First-principles data

PBE0-D3(BJ) on r2SCAN+rVV10 geometries run on AlN in the amorphous state, reaction Al-N + H2 → Al-H + H-N of one molecule with one Al-N bond, at one 1.9 Å bond picked as typical, with the attacked Al bonded to 4 N, and the leaving N to 4 Al at angles of 112°, 116° and 121° to the bond (remark: a learned potential made the glass) finished: calculated gap of the cell at Γ (before the molecule comes) = 4.45 eV, calculated gap of the cell at Γ (with the molecule beside it, before it reacts) = 4.60 eV
ωB97M-V//PBE0-D3(BJ) run on the gas-phase reaction GeH3(NEt2) → GeH4 + EtN=CHMe (remark: not checked against measurements) finished: reaction enthalpy at 298 K = 63.8 kJ/mol, Gibbs energy of reaction at 298 K and 1 bar = 19 kJ/mol, Gibbs energy of reaction at 500 K and 1 bar = -13 kJ/mol, Gibbs energy of reaction at 700 K and 1 bar = -44 kJ/mol
transition-state theory on r2SCAN+rVV10 run on a-SiO2 with a Si-CH3 coverage of 4.1 nm⁻², reaction HfCl4 → HfCl3* + Cl*, 1.45 nm² cell, gas at 10 Pa (remark: this method missed its lab check on sticking probabilities; an unconfirmed saddle; may include the release of crowding strain; one patch of a glass that a learned potential made; the slab may have a lower form; with estimated vibrations) finished: log10 of the prefactor of the reaction from the adsorbed state in s⁻¹ (250 °C) = 13.2, log10 of the rate constant of the reaction from the adsorbed state in s⁻¹ (250 °C) = -5.8
ωB97M-V//ωB97X-D3(BJ) run on gas-phase dissociative electron attachment e⁻ + GaCl2(NEtMe) → GaCl(NEtMe) + Cl⁻ (remark: not checked against measurements) finished: thermochemical threshold energy at 0 K = 0.76 eV
LAK on r2SCAN geometries run on In-Ga-Zn oxide (amorphous, 1:1:2 metal atomic ratio), Zn atom (bonded to 4 O at 1.93 to 2.04 Å) (the higher in coupling of 2 such), defect-free, quenched sample 4 (remark: such values missed their lab check; a learned potential made the glass) finished: quadrupole coupling C_Q of ⁶⁷Zn = 14.5 MHz
r2SCAN molecular dynamics run on bare Ru(0001), one impact of a neutral 25 eV Ar atom, incident along the normal, aimed at a point 0.1 Å from the highest Ru atom, on a line that passes 0.10 Å from Ru at the top and 1.48 Å from Ru 2.0 Å below the top, slab at 0 K, depths below the host's highest atom, negative above it (remark: one trajectory, not a mean) finished: kinetic energy of the slab (at 41.8 fs) = 12.11 eV, kinetic energy of the slab (at 53.3 fs) = 8.34 eV, kinetic energy of the slab (at 64.5 fs) = 10.53 eV, kinetic energy of the slab (at 75.5 fs) = 7.95 eV, kinetic energy of the slab (at 121.4 fs) = 3.63 eV
r2SCAN-D4//ωB97X-D3(BJ) run on gaseous AsCl2(OtBu), name: (tert-butoxy)dichloroarsine (remark: not checked against measurements) finished: vertical ionization energy = 9.69 eV, adiabatic electron affinity = 1.53 eV, anion vertical detachment energy = 3.23 eV
r2SCAN-D4//ωB97X-D3(BJ) run on the gas-phase dissociation AlF(NH2)2 → AlF(NH2) + NH2 (remark: not checked against measurements) finished: bond dissociation energy at 0 K = 4.34 eV